| Compound | Space group | Case | Functional | Adsorption energy of O by RPBE [eV] |
|---|---|---|---|---|
| FeNi2 | Immm | (101) surface, slab: large | RPBE | 0.04 |